DFT results

According to SevenNet-l3i5 (machine-learned potential), MnRu3Al2 in P4/mmm, No. 123 (remark: not the ground state; without LO-TO splitting) has a top optical phonon of 416 cm-1.
At the PET-OMat-S (machine-learned potential) level, TiAl5TaCr2 in Cm, No. 8 (remark: without LO-TO splitting) shows a top optical phonon of 369 cm-1.
According to r²SCAN+D3(BJ), C4Cl3CoO4Ge in R3, No. 146 (2 GPa) (remark: without LO-TO splitting) has a top optical phonon of 2182 cm-1.
At the DFT (PBEsol) level, Pt3AgCd2 in P4/mmm, No. 123 (remark: without LO-TO splitting) shows a top optical phonon of 186 cm-1.